Simulation summary

Be4ZrN4 in C2/c
functional: HSE06 hybrid DFT
theoretical smallest direct gap: 3.12 eV

HfZrGe2SbTe in P4/nmm
functional: r2SCAN+rVV10
compression modulus: 65 GPa

double perovskite La₂MgSnO₆
functional: DD-RSH-CAM with spin-orbit coupling
theoretical lowest direct band-to-band transition energy minus band gap in DD-RSH-CAM: 0.21 eV

Gd₂LuTiO₅N in Cmc2₁
functional: r2SCAN meta-GGA
remark: the magnetic order is undecided
energy of the lowest non-ferromagnetic order relative to the ferromagnetic state: -1 meV per magnetic atom